DFT results

Compound & Space group & System & Functional & CO adsorption energy (HSE06) [eV] \\
\hline
Pt2I3Cl & P21/c & (100) surface & the study of adsorption in HSE06 (starting from r2SCAN+rVV10's structures) & -0.15 \\
PbZnF6 & R-3 & (01-12) surface & the study of adsorption in HSE06 (starting from r2SCAN's structures) & -0.26 \\